DFT results

With LDA, we obtain for SrCaAg2AsP [P3m1] (1 + 1 superlattice) (remark: doubtful: this method may have relaxed the cell to another structure than the given one) an E$_f$ of -0.85 eV/atom.
Calculations on Ni$_2$ZrSiGe [I4mm, no. 107] (periodic 1/1 multilayer) with r²SCAN yield an E$_f$ of -0.72 eV/atom.